Calculations on hcp ruthenium metal(0001) (No. 194) with PET-MAD, on structures that it relaxed and DFT didn't (remark: on (0001), with the saddle 0.22 eV below the gas) yield a barrier to splitting gaseous H2 by a learned potential, which relaxed the structures of 0.00 eV.